* Ba6As2PN (P21/c, No. 14): HSE06 hybrid DFT calculated minimum direct band gap 1.24 eV, calculated E_g^SOC 1.23 eV
* AgFe2Cl8 (C2/m, No. 12): HSE06 hybrid DFT calculated energy gap 1.21 eV
* KMnInCl4 (P21/m, No. 11): r2SCAN+U+rVV10 m_h* (8° from c) 1.6 m0, effective mass of holes in the b direction 3.3 m0, effective mass of holes at 8° to the bc-plane normal 7.9 m0
* NASICON-type RbHf2(PO4)3: r2SCAN meta-GGA bulk/shear modulus ratio 2.32, longitudinal wave speed c_L 6.64 km s⁻¹, transverse acoustic velocity 3.47 km s⁻¹, average speed of sound 3.88 km s⁻¹, Θ_D 472 K, lower limit of lattice thermal conductivity 1.3 W/m·K
* Ba3IrO6 (Fm-3m, No. 225): r2SCAN meta-GGA enthalpy of formation -2.18 eV atom⁻¹
* Na2MgPaS4 (P2/m): r2SCAN meta-GGA Pa spin moment magnitude (with SOC) 0.67 μB
* Pa5Zr (C2/m): r2SCAN meta-GGA reflectance at 450 nm 67 %, reflectance at 550 nm 72 %, reflectance at 633 nm 75 %, reflectance at 650 nm 76 %
* VFe4Sn (F-43m, No. 216): r2SCAN meta-GGA cell volume per atom 13.9 Å³ per atom
* CoRh3Pt (Cmcm, No. 63): r2SCAN meta-GGA cell volume per atom 13.6 Å³ per atom
* K2ZnNp3O12 (C2/m): r2SCAN shifted to the HSE06 gap refractive index at 589 nm in a direction 9° from the a axis 2.00, refractive index approximately perpendicular to (001) at a wavelength of 589 nm 2.08, refractive index n along [010] at λ = 589 nm 2.09
* Se (Cc, No. 9): r2SCAN+rVV10 bulk/shear modulus ratio 2.82, longitudinal wave speed c_L 1.77 km s⁻¹, transverse acoustic velocity 0.87 km s⁻¹, average speed of sound 0.98 km s⁻¹, Θ_D 89 K, lower limit of lattice thermal conductivity 0.18 W/m·K [lab value: Se (P3121): Debye temperature = 151.7 K (0 to 4.5 K, calorimetric); Se (amorphous): longitudinal speed of sound = 1.84 km/s (ultrasonic), transverse speed of sound = 0.96 km/s (290 K)]
* ordered Hf0.2Zr0.8Zn (P4/mmm, No. 123): r2SCAN meta-GGA second-order elastic constant C11 155 GPa, second-order elastic constant C12 97.5 GPa, second-order elastic constant C13 98.2 GPa, second-order elastic constant C33 155 GPa, second-order elastic constant C44 80.4 GPa, second-order elastic constant C66 80.3 GPa